DFT results

alpha-Al$_{2}$O$_{3}$, carbon-chlorine pair (C$_{Al}$–Cl$_{O}$), in its lowest form at each charge
functional: HSE06
remark: not checked against measurements
relaxation volume (charge +2, Fermi level at the valence band top): 14.8 Å³
relaxation volume (charge +2, Fermi level at the conduction band bottom): 31.2 Å³
slope of the formation energy with tensile biaxial strain in the (001) plane (charge +2, Fermi level at the valence band top): 8 meV/%
slope of the formation energy with tensile strain under uniaxial stress along [100] (charge +2, Fermi level at the valence band top, minimum over orientations): -34 meV/%
slope of the formation energy with tensile strain under uniaxial stress along [100] (charge +2, Fermi level at the valence band top, maximum over orientations): 69 meV/%

4H-CSi in P6$_{3}$mc, no. 186, vanadium-for-silicon substitution adjacent to a silicon vacancy, in its lowest form at each charge
functional: DD-r2SCAN
remark: the spin is unsure; not checked against measurements
relaxation volume (charge -2, Fermi level at the valence band top): 4.8 Å³
relaxation volume (charge -2, Fermi level at the conduction band bottom): 3.8 Å³
slope of the formation energy with tensile biaxial strain in the (001) plane (charge -2, Fermi level at the valence band top): -146 meV/%
slope of the formation energy with tensile strain under uniaxial stress along [100] (charge -2, Fermi level at the valence band top, minimum over orientations): -80 meV/%
slope of the formation energy with tensile strain under uniaxial stress along [100] (charge -2, Fermi level at the valence band top, maximum over orientations): -31 meV/%